At the DFT (PBEsol) level, hexagonal Ni-Ag-Sn compound NiAg₂Sn₂ (No. 187) (remark: without LO-TO splitting) shows a highest optical phonon frequency at Γ of 205 cm⁻¹.
At the PET-MAD-S 1.6 (machine-learned potential) level, In2GaAl2N5 (I-4m2) shows a bulk modulus B of 174 GPa.